Simulation summary

HSE predicts that amorphous As35Ge15Si7Te43 (remark: a learned potential made the glass) has a calculated energy gap excluding band tails of 1.410 eV.